First-principles data

- WRh3 (P63/mmc): vdW-DF-cx formation energy -0.29 eV/atom